First-principles data

XeF2 adsorbed on a free monolayer of h-BN, coverage 0.74 per nm², intact by r2SCAN+rVV10 (remark: at best metastable, as a reacted form is lower in r2SCAN+rVV10) -> nearest nonbonded approach of adsorbate Xe to surface B 3.52 Å, largest Δd(Xe-F) on adsorption 0.005 Å